Simulation summary

Calculations on a vacant O site in sinoite (disilicon dinitride oxide) (charge +1, spin 1/2, about Cs symmetry, nucleus: N with 3 Si at 1.70 to 1.75 Å, 1.7 Å from the atom with the most spin, mean of 2 alike) with HSE06 (remark: this charge is never the stable one) yield an isotropic ¹⁴N hyperfine coupling a of 16.8 MHz, an axial ¹⁴N hyperfine coupling b (A∥ = a + 2b) of 2.62 MHz, a quadrupole coupling eQVzz/h of ¹⁴N of -2.27 MHz, a field-gradient asymmetry η of 0.27, a net spin on the atom (in its Voronoi cell) of 0.051 electrons and a net s spin on the atom (in its PAW sphere) of 0.006 electrons.
Calculations on the C interstitial in beta-silicon nitride (charge +3, spin 1/2, about Cs symmetry, nucleus: N with 3 Si at 1.72 to 1.75 Å, 2.61 Å from the atom with the most spin) with PBEsol on HSE06 geometries yield an isotropic ¹⁴N hyperfine coupling a of 4.22 MHz, an axial ¹⁴N hyperfine coupling b (A∥ = a + 2b) of 1.17 MHz, a quadrupole coupling eQVzz/h of ¹⁴N of -2.06 MHz and a net spin on the atom (in its Voronoi cell) of 0.023 electrons.
Calculations on a nitrogen–gallium divacancy in α-gallium nitride (charge +1, spin 1/2, about C1 symmetry, nucleus: N with 4 Ga at 1.94 to 1.96 Å, 2.98 Å from the atom with the most spin) with HSE06 yield an isotropic ¹⁴N hyperfine coupling a of 4.40 MHz, an axial ¹⁴N hyperfine coupling b (A∥ = a + 2b) of 1.99 MHz, a quadrupole coupling eQVzz/h of ¹⁴N of 0.06 MHz, a net spin on the atom (in its Voronoi cell) of 0.034 electrons, a net s spin on the atom (in its PAW sphere) of 0.002 electrons and a net p spin on the atom (in its PAW sphere) of 0.025 electrons.
Calculations on interstitial O in wurtzite AlN in P63mc (charge -1, spin 1/2, about Cs symmetry, nucleus: N with 4 Al at 1.84 to 1.96 Å, 2.41 Å from the atom with the most spin) with DD-PBE0 on HSE06 geometries (remark: this charge is never the stable one) yield an isotropic ¹⁴N hyperfine coupling a of 24.1 MHz, an axial ¹⁴N hyperfine coupling b (A∥ = a + 2b) of 5.72 MHz, a quadrupole coupling eQVzz/h of ¹⁴N of 0.48 MHz and a net spin on the atom (in its Voronoi cell) of 0.108 electrons.
Calculations on interstitial B in BN in F-43m (charge 0, spin 1/2, about C2v symmetry, nucleus: N with 3 B at 1.28 to 1.43 Å, with the most spin) with r2SCAN on HSE06 geometries (remark: in a test radical the isotropic part was over 25% off the all-electron value) yield an isotropic ¹⁴N hyperfine coupling a of 32.0 MHz and an axial ¹⁴N hyperfine coupling b (A∥ = a + 2b) of 28.6 MHz.
Calculations on the O interstitial adjacent to the N interstitial in c-silicon (charge 0, spin 1/2, about Cs symmetry, nucleus: N with 3 Si at 1.72 to 1.75 Å, part of the defect, 1.72 Å from the atom with the most spin) with HSE06 (remark: this charge is never the stable one) yield an isotropic ¹⁴N hyperfine coupling a of 7.13 MHz, an axial ¹⁴N hyperfine coupling b (A∥ = a + 2b) of 0.86 MHz, a quadrupole coupling eQVzz/h of ¹⁴N of -2.20 MHz, a field-gradient asymmetry η of 0.48, a net spin on the atom (in its Voronoi cell) of 0.019 electrons and a net s spin on the atom (in its PAW sphere) of 0.002 electrons.
With HSE06, we obtain for O-site N adjacent to Hf-site Mg in monoclinic hafnium oxide (charge +2, spin 1/2, on the O site with 3 Hf at a mean 2.08 Å, about C1 symmetry, nucleus: N with 2 O at 1.31 to 1.36 Å, 1 Mg at 2.03 Å and 1 Hf at 2.61 Å, part of the defect and with the most spin) an isotropic ¹⁴N hyperfine coupling a of 29.3 MHz, an axial ¹⁴N hyperfine coupling b (A∥ = a + 2b) of 34.7 MHz, a quadrupole coupling eQVzz/h of ¹⁴N of 4.84 MHz, a field-gradient asymmetry η of 0.27, a net spin on the atom (in its Voronoi cell) of 0.563 electrons and a net s spin on the atom (in its PAW sphere) of 0.017 electrons.
With PBEsol on HSE06 geometries, we obtain for a vacant O site adjacent to O-site N in IGZO in P2/m, monoclinic (Ga and Zn ordered in rows, charge 0, spin 1/2, on the O site with 2 Ga and 2 Zn at a mean 1.99 Å and the O site with 2 Ga and 2 Zn at a mean 2.03 Å, about C1 symmetry, nucleus: N with 2 Ga at 1.86 to 1.92 Å and 2 Zn at 1.98 to 2.00 Å, part of the defect, 3.77 Å from the atom with the most spin) (remark: this charge is never the stable one) an isotropic ¹⁴N hyperfine coupling a of 18.4 MHz, an axial ¹⁴N hyperfine coupling b (A∥ = a + 2b) of 2.66 MHz, a quadrupole coupling eQVzz/h of ¹⁴N of 0.97 MHz and a net spin on the atom (in its Voronoi cell) of 0.057 electrons.